DFT results

Crystal & Case & Method & Remark & Stable charge state with the Fermi level at the VBM of monolayer MoS$_2$ [e] & Equilibrium charge state (E$_F$ at the 1L-MoS$_2$ CBM) [e] \\
\hline
S vacancy with 2 H atoms added near the interface between amorphous Al$_2$O$_3$ and monolayer MoS$_2$ & defect depth 1.5 Å from interface 1, host monolayer MoS$_2$ & HISS & one site in one model; shallow levels aren't counted & 2 & 0.00 \\